Computed values

In experiments on V2GaC (P63/mmc), the density is 6.39 g/cm³ (theoretical density from lattice parameters). V2GaC in R3m was studied in DFT (r2SCAN), where its a-axis lattice constant equals 2.898 angstrom, its lattice constant c equals 19.39 angstrom, its ρ equals 6.489 g/cm^3 and its ⟨d_NN⟩ equals 2.178 angstrom.